DFT results

polar orthorhombic (Pca21) Hf<sub>0.5</sub>Zr<sub>0.5</sub>O<sub>2</sub> with Al on 3.12% of the cation sites and Ta on 3.12% of the cation sites, zero stress, single Hf<sub>15</sub>Zr<sub>15</sub>AlTaO<sub>64</sub> SQS cell, homogeneous polarization switching with polar and spacer layers interchanged
functional: LDA
remark: not checked against measurements
energy difference between the reversed and initial states at fixed dopant positions: -1.5 meV per formula unit
spontaneous polarisation along c, taken as half the switched charge: 54.6 μC cm⁻²

reactant complex of the gas-phase reaction Al(CH3CH(CH3)O)(CH3)2 + Si(NH2)(OSiH3)3 → Al(NHSi(OSiH3)3)(CH3CH(CH3)O)(CH3) + CH4, singlet; second reactant: a molecular model of an amino group on oxide; surface modeled: silicon oxynitride
functional: ωB97X-D3(BJ)
entropy minus the summed entropies of the isolated reactants, all at 1 bar and 298 K: -260.0 J/(mol K)
net Hirshfeld charge on the first reactant moiety: -0.20 e

rhombohedral lithium niobate (space group R3c, rhombohedral), Al<sub>Nb</sub> defect, Δμ<sub>i</sub> = 0 for all elements, relative to the elemental phases
functional: r2SCAN with HSE06 band edges
remark: not checked against measurements
formation energy with the Fermi level at midgap: 2.71 eV
lowest-formation-energy charge state at midgap: -2 e

substitutional B at the Co site 4.3 Å below the Co/Si-terminated CoSi(100) surface, structural relaxation displaces boron from the site
functional: rev-vdW-DF2
remark: this method missed its lab check on pure metals; the clean slab may be magnetic
formation energy of substitutional B on the Co site relative to BH<sub>3</sub>(g) − 3/2 H<sub>2</sub>(g) and ferromagnetic Co(s): 2.24 eV

gas-phase reaction Cu4I4 → 4 CuI
functional: RPBE//PBE0-D3(BJ)
remark: not checked against measurements
heat of dissociation at 298 K: 585.9 kJ mol⁻¹

NiSi (space group Pnma), free-standing 3.07 nm thick (100) film, 48 atomic layers, both faces Si-terminated and cut 0.87 Å above the next Ni layer
functional: PBEsol on rescaled r2SCAN geometries
remark: this method missed its lab check on elements' work functions
work function Φ: 4.89 eV

wurtzite-structure GaN with 33.3% of its cation sites occupied by Lu, (0001) film, +3% biaxial strain, one Ga<sub>32</sub>Lu<sub>16</sub>N<sub>48</sub> SQS, single-domain
functional: r2SCAN+rVV10
remark: not checked against measurements
stiffness tensor element c<sub>11</sub>: 235 GPa
stiffness tensor element c<sub>12</sub>: 113 GPa
stiffness tensor element c<sub>13</sub>: 109 GPa
stiffness tensor element c<sub>33</sub>: 190 GPa
stiffness tensor element c<sub>44</sub>: 85 GPa

Br in place of one Rh atom 2.2 Å below the Rh(111) surface
functional: rev-vdW-DF2
remark: this method missed its lab check on pure metals
substitutional formation energy E<sub>f</sub> (μ_Br from gaseous HBr minus 1/2 H<sub>2</sub>, μ_Rh from bulk solid Rh): 2.96 eV
energy of the impurity at this site relative to the same kind of site 4.3 Å deep (negative means more stable here): -0.14 eV